Simulation summary

HSE06 run on SnSi4Ge5 in I-4m2, +1% uniaxial strain along [110] finished: calculated band gap E_g = 0.79 eV
MACE-MPA-0 (machine-learned potential) run on Tl2BiAsSnS6 in P3 (remark: without LO-TO splitting) finished: maximum zone-center phonon frequency (no LO-TO splitting) = 326 cm⁻¹